## (010)-oriented orthorhombic InS surface [#58], 21.4-Å-thick slab
HSE06 results
remark: doubtful: the k-mesh, or the interpolation on it, may be too coarse
vacuum work function: 4.27 eV

## Cu, neutral C at an interstitial site, 27-site supercell, all Δμ = 0 relative to the elemental phases
r2SCAN results
formation energy: 2.76 eV

## orthorhombic TiRuSi [#62]
r2SCAN results
remark: doubtful: the average over energy may be far from the value at the Fermi level itself, and can even change the other way
DOS within ~0.4 eV of E$_{F}$: 0.444 states/eV per atom

## (11-20)-oriented trigonal Zn$_{3}$SeTe$_{2}$ surface [#156], 6.4-Å-thick slab
r2SCAN results
average nearest-neighbour interatomic distance: 2.503 Å
distance between the top and bottom atomic planes of the slab: 4.711 Å
shortest interatomic distance: 2.385 Å

## orthorhombic ZrNiSi$_{2}$ [#31]
PBE results
V/N: 14.5 Å^3/atom

## (010)-oriented orthorhombic RhWO$_{2}$S$_{2}$ surface [#65], 16.0-Å-thick slab
PBE results
DOS within ~0.2 eV of E$_{F}$: 0.675 states/eV per atom

## (010)-oriented orthorhombic CoAgCu$_{3}$ surface [#44], 3.7-Å-thick slab
PET-OMat-S (machine-learned potential) results
surface energy σ: 1.48 J m⁻²

## rhombohedral MgB$_{2}$TiO$_{6}$ [#148]
PBE results
computed widest DOS gap near the Fermi level E$_{F}$: 2.844 eV
computed energy gap between occupied and unoccupied states: 2.844 eV

## (11-20)-oriented trigonal MgZn$_{3}$S$_{4}$ surface [#156], 3.8-Å-thick slab
RPBE results
valence band maximum below the vacuum level: 6.38 eV

## Bi$_{2}$Sb$_{2}$Se$_{3}$Te$_{3}$, Cl-for-Te substitution (site 2 of 3) in a sheet, site fraction 1/6
PBEsol results
energy of substitution: -0.47 eV

## NaNCO [R3m], (11-20) surface, 6.9 Å film
PBE results
electron affinity: 1.56 eV

## ScHfSi [P63/mmc], (11-20) surface, 4.7 Å film
RPBE results
computed E$_{gap}$: 0.00 eV

## TaB [Cmcm], (001) surface, 7.9 Å film
WC results
DOS within ~0.2 eV of E$_{F}$: 0.255 states/eV per atom

## monoclinic SnGeBi$_{4}$Te$_{8}$ [#12]
vdW-DF-C09 results
average electron effective mass: 0.12 mₑ

## PtP2SnSe6 [C2], sheet, 2 layers
r2SCAN results
valence band maximum below the vacuum level: 5.56 eV

## HfZrN2 [C2/m], C substituting for N (next to 2 Hf and 4 Zr), 25% C
PBEsol results
DOS within ~0.4 eV of E$_{F}$: 0.276 states/eV per atom

## Mg3Zn3SSe5 [Cm]
r2SCAN results
computed E$_{gap}$: 2.17 eV

## trigonal CoAgCu$_{2}$Al$_{6}$ [#156], neutral Co antisite on the Cu site (next to 8 Al and 3 Co), 30-atom simulation cell
revPBE results
DOS within ~0.4 eV of E$_{F}$: 0.243 states/eV per atom

## Zn3CdTe2Se2 [Fmm2]
PET-MAD-S 1.6 (machine-learned potential) results
compression modulus: 49 GPa

## monoclinic Mo$_{4}$GaSe$_{4}$S$_{4}$ [#8], neutral missing S atom (site 3 of 3), 26-atom simulation cell
PBEsol results
total magnetization of the cell: 0.594 μB
maximum spin magnetic moment on a single atom: 0.094 μB

## orthorhombic BaSr$_{2}$Zr$_{2}$SnO$_{9}$ [#65]
rigid-ion Morse (force field) results
remark: doubtful: the cell and its end members may not have kept one structure
energy relative to the composition-weighted average of Ba$_{3}$Zr$_{2}$SnO$_{9}$ and Sr$_{3}$Zr$_{2}$SnO$_{9}$ in their Cmmm forms: 1.189 meV/atom

## γ-WO$_{3}$, neutral missing O atom (site 6 of 6), 32-atom simulation cell
r2SCAN results
remark: doubtful: the result may have an error that comes from the set-up or the analysis
average outward breathing displacement of the defect's nearest neighbours: 0.230 Å

## Ba3SrSn4O12 [Pmm2]
PBEsol results
E$_{form}$: -2.31 eV/atom

## rhombohedral ZrNbCN [#160]
PBEsol results
DOS within ~0.2 eV of E$_{F}$: 0.329 states/eV per atom
Fermi velocity averaged over the Fermi surface: 6.804 10⁵ m/s